Simulation summary

cubic Y2O3 (Ia-3, #206), defect pair of an Al atom occupying an Y lattice site and a Hf atom occupying an Y lattice site, charge 0, spin 1/2, on the Y site with 6 O at a mean 2.28 Å and the Y site with 6 O at a mean 2.28 Å, about C1 symmetry, nucleus: Y with 6 O at 2.24 to 2.52 Å, with the most spin | hybrid DFT (HSE06) (remark: hardly checked against measurements for such a metal; the orbital term is left out, and may be large; the isotropic part lacks core polarization) | isotropic HFCC of ⁸⁹Y -60.6 MHz | ⁸⁹Y dipolar hyperfine coupling constant T (A∥ = A_iso + 2T) -2.10 MHz